Calculated properties

* near-interface H interstitial in the h-BN/ML WSe2 heterostructure, ML WSe2, d = 0.5 Å from interface 2, coordinated by 1 N for q = +1 and by 1 B for q = -1: r2SCAN+rVV10 (remark: one site in one model; a metastable level in HSE06; includes a wider rearrangement of the stack; not converged with the cell's size; the same calculation in HSE06 missed its lab check) Et − EV (+1/0, ML WSe2) 1.33 eV, Et − EV (0/-1, ML WSe2) 0.81 eV
* Se vacancy with added NH near the interface of amorphous HfO2 on monolayer WSe2, distance to interface 1 = 1.6 Å, in 1L-WSe2: HSE06+D3(BJ) (remark: one site in one model; one charge is only metastable; this method missed its lab check) Et − EV (0/-1, ML WSe2) 1.93 eV